Computed values

## tetragonal RbLiWO4 (space group I-4)
EV93 results
theoretical minimum direct energy gap: 5.432 eV

## orthorhombic ordered Ge0.3Si0.7 (space group Imm2)
PBEsol results
min. optical phonon freq. at Γ (imag. as negative): 76.15 1/cm

## orthorhombic Mo2PtNi (space group Cmmm)
PBEsol results
remark: without LO-TO splitting
maximum zone-center phonon frequency (no LO-TO splitting): 223 1/cm

## InVO2 (space group R-3m)
LDA results
total magnetic moment per atom: 0.41 μB per atom

## RaAu2Br6 (space group Immm)
PBEsol results
remark: without LO-TO splitting
maximum zone-center phonon frequency (no LO-TO splitting): 233 1/cm

## tetragonal ordered AlAs0.5Sb0.5 (space group P-4m2), (001)-plane biaxial strain: +2.4%
rSCAN results
theoretical E_gap: 0.93 eV

## monoclinic SrZrGe2O7 (space group C2)
PBEsol results
static dielectric constant κ: 14.0

## orthorhombic W5Ag (space group Cmmm), (001)-plane biaxial strain: +1%
BEEF-vdW results
density of electronic states g(E) within roughly 0.2 eV on either side of the Fermi level: 0.920 states/eV per atom
strain-induced change in total energy: 4.375 meV/atom
half-trace of the in-plane stress tensor (compression negative): 4.061 GPa

## tetragonal Pd2Ag2Al (space group I4/mmm), [100], [001] shear strain component = +1.5%
r2SCAN results
min. optical phonon freq. at Γ (imag. as negative): 79.88 1/cm

## W2MoGeC4 (space group P3m1), +1% biaxial strain in the (11-20) plane, other dimensions held
PET-OMat-S (machine-learned potential) results
remark: without LO-TO splitting
maximum zone-center phonon frequency (no LO-TO splitting): 659 1/cm

## orthorhombic TaPd2 (space group Cmcm), (001)-plane biaxial strain: +0.8%
PBEsol results
remark: without LO-TO splitting
maximum zone-center phonon frequency (no LO-TO splitting): 211 1/cm

## hexagonal KLaPo2 (space group P63/mmc)
vdW-DF-C09 results
remark: without LO-TO splitting
maximum zone-center phonon frequency (no LO-TO splitting): 145 1/cm

## tetragonal TiTa2Ir (space group P42/mmc)
LDA results
formation energy from the elements: -0.54 eV/atom

## Cu2CdSnSe2Te2 (space group Fmm2)
PBEsol results
formation energy from the elements: -0.24 eV/atom

## hexagonal TiTaAlC (space group P-6m2)
WC results
density of electronic states g(E) within roughly 0.2 eV on either side of the Fermi level: 0.350 states/eV per atom

## In2Al2Te5S (space group Cm)
r2SCAN+D3(BJ) results
formation energy from the elements: -0.47 eV/atom